formula  system  functional  remark  energy change on moving the solute from a substitutional site in bulk Cu to the most stable segregation site [eV]
hafnium impurity at the CSL Σ5 (310)[001] symmetric tilt boundary in fcc copper  one solute atom per 0.81 nm²  RPBE  the same calculation in r2SCAN missed its lab check  -1.25